DFT results

amorphous In-Ga-Zn-O (In:Ga:Zn = 3:1:1), In atom (bonded to 4 O; to 5 O without the defect; 2.33 Å from the defect) at an O vacancy (charge 0; the missing O was bonded to 4 In; nearest metals In at 1.9 Å, In at 2.3 Å, In at 2.6 Å, In at 2.6 Å and In at 2.8 Å) | LAK on r2SCAN geometries (remark: such values missed their lab check, which had only other elements; a learned potential made the glass; it may ionize in a larger cell) | quadrupole coupling C_Q of ¹¹⁵In: -343 MHz
In-Ga-O in the amorphous phase (In:Ga at. ratio 3:1), In atom (bonded to 6 O at 2.13 to 2.33 Å), sample 7, generated by quenching, no defect introduced | LAK on r2SCAN geometries (remark: such values missed their lab check, which had only other elements; a learned potential made the glass; the sign means little, as η is near 1) | quadrupole coupling C_Q of ¹¹⁵In: 204 MHz
In-Zn-O in the amorphous phase (In:Zn at. ratio 2:1), In atom (bonded to 6 O; 2.74 Å from the defect) at interstitial H (charge +1; as a hydroxyl; nearest metals Zn at 2.4 Å, Zn at 2.6 Å, In at 2.7 Å, In at 2.9 Å and In at 2.9 Å) | LAK on r2SCAN geometries (remark: such values missed their lab check, which had only other elements; a learned potential made the glass) | quadrupole coupling C_Q of ¹¹⁵In: 161 MHz
In-Zn-O in the amorphous phase (In:Zn at. ratio 1:5), In atom (bonded to 5 O; to 6 O without the defect; 2.45 Å from the defect) at an O vacancy holding two H (charge 0; as two H on metals; the missing O was bonded to 2 In and 2 Zn; nearest metals Zn at 1.9 Å, In at 2.2 Å, In at 2.5 Å, Zn at 2.7 Å and Zn at 3.6 Å) | HSE06 on r2SCAN geometries (remark: such values missed their lab check, which had only other elements; a learned potential made the glass) | quadrupole coupling C_Q of ¹¹⁵In: -339 MHz
In-Zn-O in the amorphous phase (In:Zn at. ratio 5:1), In atom (neighbours O at 2.06, 2.10, 2.11, 2.15 and 2.22 Å; nearest metal In at 3.14 Å; 2.58 Å from the defect) at interstitial H (charge +1; as a hydroxyl; nearest metals In at 2.6 Å, In at 2.6 Å, In at 2.6 Å, In at 2.8 Å and In at 3.4 Å) | LAK on r2SCAN geometries (remark: such values missed their lab check, which had only other elements; a learned potential made the glass) | quadrupole coupling C_Q of ¹¹⁵In: 284 MHz | field-gradient asymmetry η: 0.27
In-Ga-O in the amorphous phase (In:Ga at. ratio 2:1), In atom (bonded to 5 O and 1 H; to 6 O without the defect; 2.21 Å from the defect) at an O vacancy holding two H (charge 0; as two H on metals; the missing O was bonded to 4 In; nearest metals In at 2.2 Å, In at 2.2 Å, In at 2.3 Å, In at 2.4 Å and Ga at 3.7 Å) | r2SCAN meta-GGA (remark: such values missed their lab check, which had only other elements; a learned potential made the glass) | quadrupole coupling C_Q of ¹¹⁵In: -173 MHz | field-gradient asymmetry η: 0.80
amorphous In-Ga-Zn-O (In:Ga:Zn = 10:1:1), In atom (bonded to 6 O; 3.19 Å from the defect) at interstitial H (charge +1; as a hydroxyl; nearest metals In at 2.7 Å, In at 2.7 Å, In at 2.7 Å, In at 3.2 Å and In at 3.2 Å) | LAK on r2SCAN geometries (remark: such values missed their lab check, which had only other elements; a learned potential made the glass; the structure isn't a minimum in HSE06) | quadrupole coupling C_Q of ¹¹⁵In: -104 MHz
amorphous In-Ga-Zn-O (In:Ga:Zn = 4:1:1), In atom (bonded to 5 O and 1 H; to 6 O without the defect; 1.89 Å from the defect) at an O vacancy with one H 4.1 Å away (charge -1; as H on metal; the missing O was bonded to 3 In and 1 Ga; the metals nearest to the vacant site are In at 1.6 Å, In at 1.7 Å, In at 2.5 Å, In at 3.3 Å and In at 3.4 Å) | LAK on r2SCAN geometries (remark: such values missed their lab check, which had only other elements; a learned potential made the glass; it may ionize in a larger cell; metals trap two of the electrons, and in HSE06 such forms are almost never as stable as charge +1) | quadrupole coupling C_Q of ¹¹⁵In: 122 MHz
amorphous In2O3, In atom (bonded to 5 O; 2.83 Å from the defect) at an O vacancy (charge +2; the missing O was bonded to 3 In; nearest metals In at 2.1 Å, In at 2.2 Å, In at 2.4 Å, In at 2.8 Å and In at 3.3 Å) | LAK on r2SCAN geometries (remark: such values missed their lab check, which had only other elements; a learned potential made the glass) | quadrupole coupling C_Q of ¹¹⁵In: -164 MHz
amorphous In-Zn oxide (In:Zn = 1:2), In atom (bonded to 6 O; 3.07 Å from the defect) at an O vacancy holding one H (charge -1; as H on metal; the missing O was bonded to 2 In and 2 Zn; nearest metals Zn at 1.9 Å, In at 1.9 Å, Zn at 2.4 Å, In at 2.6 Å and Zn at 3.0 Å) | HSE06 on r2SCAN geometries (remark: such values missed their lab check, which had only other elements; a learned potential made the glass; it may ionize in a larger cell; metals trap two of the electrons, and in HSE06 such forms are almost never as stable as charge +1) | quadrupole coupling C_Q of ¹¹⁵In: 144 MHz
amorphous In-Ga-Zn-O (In:Ga:Zn = 3:2:1), In atom (bonded to 5 O; to 6 O without the defect; 2.46 Å from the defect) at an O vacancy holding one H (charge +1; as H on metal; the missing O was bonded to 2 In, 1 Ga and 1 Zn; nearest metals Ga at 1.8 Å, Zn at 2.1 Å, In at 2.2 Å, In at 2.5 Å and In at 3.4 Å) | r2SCAN meta-GGA (remark: such values missed their lab check, which had only other elements; a learned potential made the glass) | quadrupole coupling C_Q of ¹¹⁵In: -223 MHz | field-gradient asymmetry η: 0.63
In-Ga-O in the amorphous phase (In:Ga at. ratio 1:1), In atom (bonded to 5 O and 1 H; to 4 O without the defect; 1.86 Å from the defect) at interstitial H (charge -1; as H on metal; nearest metals Ga at 1.8 Å, In at 1.9 Å, In at 3.0 Å, In at 3.6 Å and In at 3.7 Å) | LAK on r2SCAN geometries (remark: such values missed their lab check, which had only other elements; a learned potential made the glass; usually not the lowest form at this charge; includes a lasting rearrangement of the glass) | quadrupole coupling C_Q of ¹¹⁵In: 302 MHz
amorphous In-Ga-Zn-O (In:Ga:Zn = 2:1:1), In atom (bonded to 6 O; 3.56 Å from the defect) at an O vacancy (charge +2; the missing O was bonded to 3 In and 1 Ga; nearest metals In at 2.2 Å, In at 2.3 Å, Ga at 2.4 Å, In at 2.5 Å and In at 3.3 Å) | r2SCAN meta-GGA (remark: such values missed their lab check, which had only other elements; a learned potential made the glass; the sign means little, as η is near 1) | quadrupole coupling C_Q of ¹¹⁵In: 223 MHz | field-gradient asymmetry η: 0.94
amorphous In-Ga-Zn-O (In:Ga:Zn = 2:3:1), In atom (bonded to 6 O at 2.08 to 2.41 Å) (the lower in coupling of 2 such), sample 5, generated by quenching, no defect introduced | LAK on r2SCAN geometries (remark: such values missed their lab check, which had only other elements; a learned potential made the glass) | quadrupole coupling C_Q of ¹¹⁵In: -253 MHz
amorphous In-Ga-Zn-O (In:Ga:Zn = 2:2:1), In atom (with a share of the trapped electrons; neighbours O at 2.07, 2.26, 2.37 and 2.56 Å; nearest metal In at 2.82 Å; 3.34 Å from the defect) at interstitial H (charge -1; as a hydroxyl; nearest metals In at 2.6 Å, Ga at 2.7 Å, In at 2.8 Å, Ga at 2.8 Å and In at 2.8 Å) | HSE06 on r2SCAN geometries (remark: such values missed their lab check, which had only other elements; a learned potential made the glass; metals trap two of the electrons, and in HSE06 such forms are almost never as stable as charge +1; includes a lasting rearrangement of the glass) | quadrupole coupling C_Q of ¹¹⁵In: -434 MHz | field-gradient asymmetry η: 0.54
amorphous In-Ga-Zn-O (In:Ga:Zn = 1:4:1), In atom (bonded to 6 O at 2.11 to 2.55 Å), sample 5, generated by quenching, no defect introduced | LAK on r2SCAN geometries (remark: such values missed their lab check, which had only other elements; a learned potential made the glass) | quadrupole coupling C_Q of ¹¹⁵In: 160 MHz
In-Zn-O in the amorphous phase (In:Zn at. ratio 1:3), In atom (bonded to 5 O at 2.10 to 2.12 Å), sample 5, generated by quenching, no defect introduced | r2SCAN with semicore states (remark: such values missed their lab check, which had only other elements; a learned potential made the glass) | quadrupole coupling C_Q of ¹¹⁵In: 194 MHz
amorphous In-Ga-Zn-O (In:Ga:Zn = 2:1:3), In atom (bonded to 6 O; 3.89 Å from the defect) at interstitial H (charge +1; as a hydroxyl; nearest metals Zn at 2.5 Å, Zn at 2.5 Å, Zn at 2.6 Å, In at 2.7 Å and In at 3.2 Å) | LAK on r2SCAN geometries (remark: such values missed their lab check, which had only other elements; a learned potential made the glass; includes a lasting rearrangement of the glass) | quadrupole coupling C_Q of ¹¹⁵In: 169 MHz
amorphous In-Ga-Zn-O (In:Ga:Zn = 3:1:2), In atom (bonded to 5 O; 2.51 Å from the defect) at interstitial H (charge +1; as a hydroxyl; nearest metals Zn at 2.4 Å, In at 2.5 Å, Zn at 2.7 Å, In at 2.8 Å and Ga at 2.8 Å) | HSE06 on r2SCAN geometries (remark: such values missed their lab check, which had only other elements; a learned potential made the glass) | quadrupole coupling C_Q of ¹¹⁵In: -196 MHz
In-Ga-O in the amorphous phase (In:Ga at. ratio 1:2), In atom (bonded to 6 O; 3.50 Å from the defect) at an O vacancy holding two H (charge +2; as one H on metal and a hydroxyl; the missing O was bonded to 2 Ga; nearest metals Ga at 1.8 Å, Ga at 2.0 Å, Ga at 2.7 Å, In at 3.3 Å and In at 3.5 Å) | HSE06 on r2SCAN geometries (remark: such values missed their lab check, which had only other elements; a learned potential made the glass) | quadrupole coupling C_Q of ¹¹⁵In: -127 MHz
amorphous InGaZnO4 cooled from the melt at 3 K/ps, In atom (bonded to 6 O; 3.87 Å from the defect) at an O vacancy with one H 2.3 Å away (charge -1; as H on metal; the missing O was bonded to 2 In and 1 Ga; the metals nearest to the vacant site are Ga at 1.4 Å, In at 1.8 Å, In at 2.2 Å, Ga at 3.3 Å and Zn at 3.5 Å) | HSE06 on r2SCAN geometries (remark: such values missed their lab check, which had only other elements; a learned potential made the glass; metals trap two of the electrons, and in HSE06 such forms are almost never as stable as charge +1) | quadrupole coupling C_Q of ¹¹⁵In: 129 MHz
amorphous In-Ga-Zn-O (In:Ga:Zn = 5:1:6), In atom (bonded to 6 O; 3.65 Å from the defect) at an O vacancy (charge 0; the missing O was bonded to 1 In and 2 Zn; nearest metals In at 1.3 Å, Zn at 1.7 Å, Zn at 2.7 Å, Zn at 2.8 Å and Zn at 3.2 Å) | HSE06 on r2SCAN geometries (remark: such values missed their lab check, which had only other elements; a learned potential made the glass; includes a lasting rearrangement of the glass) | quadrupole coupling C_Q of ¹¹⁵In: -144 MHz
In-Ga-O in the amorphous phase (In:Ga at. ratio 1:5), In atom (bonded to 4 O; 2.86 Å from the defect) at an O vacancy (charge +2; the missing O was bonded to 1 In and 2 Ga; nearest metals Ga at 2.2 Å, Ga at 2.4 Å, Ga at 2.8 Å, Ga at 2.8 Å and In at 2.9 Å) | HSE06 on r2SCAN geometries (remark: such values missed their lab check, which had only other elements; a learned potential made the glass) | quadrupole coupling C_Q of ¹¹⁵In: -395 MHz
amorphous In-Ga-Zn-O (In:Ga:Zn = 5:1:3), In atom (bonded to 6 O at 2.14 to 2.29 Å), sample 6, generated by quenching, no defect introduced | r2SCAN with semicore states (remark: such values missed their lab check, which had only other elements; a learned potential made the glass) | quadrupole coupling C_Q of ¹¹⁵In: -147 MHz